rev-vdW-DF2 gives Zr substituting for Ti in TiVSi4 [C2] (1 in 6) a density of states within about 0.4 eV of the Fermi energy of 0.488 states/eV per atom.

DFT (PBEsol) gives Cd at the Al position (next to 7 Al and 5 Ni) in Al5Ni3 [No. 12] (substituted fraction x = 1/20) a density of states within about 0.4 eV of the Fermi energy of 0.410 states/eV per atom.

r2SCAN meta-GGA gives Pb at the Hg position (8-fold site) in GeHg2Li4Mg [No. 160] (substituted fraction x = 1/8) a density of states within about 0.4 eV of the Fermi energy of 0.209 states/eV per atom.

AM05 gives a neutral Cd vacancy in PbCdTe2 [R-3m] (28-atom cell) (remark: doubtful) a density of states within about 0.4 eV of the Fermi energy of 0.306 states/eV per atom.